DFT results

optB86b-vdW gives TaV2Ir3Rh3Co3 in P-1 (remark: doubtful: it includes the strain energy of another functional's geometry) an excess enthalpy over a mechanical mixture of Pmmm VIrRhCo and Pmmm TaIrRhCo of 13.22 meV/atom.